DFT results

Task: estimate the LDA result for C1 Mo2 N1 Ti2 in I-4m2, #119.
Answer: formation energy per atom -0.8 eV/atom

Q: What does PBEsol give for K2 O6 Ta1 V1 in P4/mmm, #123?
A: The formation energy per atom is -2.5 eV/atom.

Task: estimate the PBE result for Ge5 Si1 Sn4 in Imm2, #44.
Answer: formation energy per atom 0.1 eV/atom

Task: estimate the PBEsol+D3(BJ) result for Br2 Ca1 Cs1 I1 in Pmma, #51.
Answer: formation energy per atom -2.2 eV/atom